At the HSE06 level, F at an interstitial site (F_i) in zinc-blende Si0.5Ge0.5 (ordered alloy phase) (remark: F_i can rearrange into a lower defect; shallow levels aren't counted) shows a most negative thermodynamically stable charge state of -1 e.
At the HSE06 level, a Mg–Ti defect pair (MgHf–TiHf) in orthorhombic HfO2 [Pca2_1, no. 29] (remark: Mg_Hf–Ti_Hf(-4) may not be converged; shallow levels aren't counted) shows a most negative thermodynamically stable charge state of -4 e.
At the HSE06 level, a Ge–Zr defect pair (GeAl–ZrAl) in alpha-Al2O3 (remark: some electrons of Ge_Al–Zr_Al(-4) may be the host's own; Ge_Al–Zr_Al(-4) may not be converged; the host may rearrange around Ge_Al–Zr_Al(-4); shallow levels aren't counted) shows a most negative thermodynamically stable charge state of -4 e.
According to HSE06, a Be–Ca defect pair (BeGa–CaGa) in monoclinic Ga2O3 (remark: shallow levels aren't counted) has a most negative thermodynamically stable charge state of -2 e.
At the HSE06 level, a Ga–Zn defect pair (GaSn–ZnSn) in rutile O2Sn (remark: shallow levels aren't counted) shows a most negative thermodynamically stable charge state of -3 e.
At the HSE06 level, a S–C defect pair (S_Si–C_i) in Si (remark: S_Si–C_i(0) can rearrange into a lower defect; S_Si–C_i(0) has rearranged away from the named sites; S_Si–C_i can rearrange into a lower defect; shallow levels aren't counted) shows a most negative thermodynamically stable charge state of 0 e.
At the HSE06 level, an oxygen divacancy (VO–VO) in rutile GeO2 (remark: shallow levels aren't counted) shows a most negative thermodynamically stable charge state of 0 e.
At the HSE06 level, a F–F defect pair (FO–FO) in wurtzite BeO [P6_3mc, no. 186] (remark: F_O–F_O(-4) may not be converged; the host may rearrange around F_O–F_O(-4); shallow levels aren't counted) shows a most negative thermodynamically stable charge state of -4 e.
According to HSE06, a Li–Li defect pair (LiZn–LiZn) in monoclinic GaInO4Zn [P2/m, no. 10] (ordered alloy phase) (remark: shallow levels aren't counted) has a most negative thermodynamically stable charge state of -2 e.
At the HSE06 level, a Cl–Sc defect pair (ClO–ScZr) in monoclinic O2Zr (remark: shallow levels aren't counted) shows a most negative thermodynamically stable charge state of -1 e.
At the HSE06 level, a Ga–La defect pair (GaHf–LaZr) in monoclinic ordered Hf0.5Zr0.5O2 [Pc, no. 7] (ordered alloy phase) (remark: some electrons of Ga_Hf–La_Zr(-4) may be the host's own; the host may rearrange around Ga_Hf–La_Zr(-4); shallow levels aren't counted) shows a most negative thermodynamically stable charge state of -4 e.
According to HSE06, a C–Hf defect pair (CO–HfSi) in alpha-quartz O2Si [P3_221, no. 154] (remark: C_O–Hf_Si(-2) has rearranged away from the named sites; shallow levels aren't counted) has a most negative thermodynamically stable charge state of -2 e.